According to PET-OMAD-S (machine-learned potential), monoclinic In$_6$Se$_7$ (space group P2$_1$/m) ([100] axis strained uniaxially by -2%) has an E(ε) − E(0) of 1.422 meV/atom and an applied uniaxial stress (σ > 0 for tension) of -0.931 GPa. According to GFN1-xTB (tight binding), monoclinic ordered Ge$_{0.5}$Si$_{2.5}$N$_4$ (space group Pm) ([010] axis strained uniaxially by +3%) has a hole effective mass (harmonic mean over directions) of 1.778 m_e, an E(ε) − E(0) of 9.637 meV/atom and an applied uniaxial stress (σ > 0 for tension) of 8.842 GPa. At the PBEsol level, Ti3TlC (space group Pm-3m) shows a volume of 14.9 Å³ per atom. At the PBE+D3(BJ) level, rhombohedral Bi$_2$S$_3$Sc$_2$ (space group R$\bar{3}$m) shows an E$_f$ of -0.73 eV atom⁻¹.